First-principles data

crystal & space group & system & theory & remark & result \\
\hline
one H substituting for O in amorphous In-Ga-Mg oxide (In:Ga:Mg = 1:1:1) & - & averaged across sites & DD-PBE0 + transition-state theory with r2SCAN prefactors & a learned potential made the glass; not checked against measurements & log10(k/s⁻¹) for the lowest-barrier M–H → hydroxyl conversion at 100 °C, q = +1 -1.4; log10(k/s⁻¹) for the lowest-barrier M–H → hydroxyl conversion at 250 °C, q = +1 2.8; log10(k/s⁻¹) for the lowest-barrier M–H → hydroxyl conversion at 400 °C, q = +1 5.1 \\
bixbyite In2O3 & Ia-3 & N on O's site next to Zn on In's site, in its lowest form at each charge & r2SCAN & the supercell may bias an open shell's anisotropy; not checked against measurements & lowest principal value of the elastic dipole tensor for q = +3, E_F = E_VBM (positive = expansive) 7.5 eV; middle eigenvalue of the elastic dipole tensor, charge state +3, E_F at the valence band maximum (positive for lattice expansion) 10.3 eV; most positive principal value of the elastic dipole tensor for charge state +3, Fermi level pinned at the VBM (positive for an expansive defect) 16.0 eV \\